H-terminated Si(111) with 5.2 H per nm² replaced by Br, one impact of a neutral 25 eV Ar atom, incident at 0° to the surface normal, trajectory 0.73 Å from Br (height 2.2 Å above the top) and 0.72 Å from a top-level Si, 0 K slab by r²SCAN molecular dynamics (remark: one trajectory, not a mean) → kinetic energy of the remaining atoms at the end of the simulation (490 fs) 3.52 eV, increase in potential energy at the end of the 490 fs run 9.23 eV, energy transferred to the surrounding solid, modelled by damping, over the full 490 fs trajectory 5.93 eV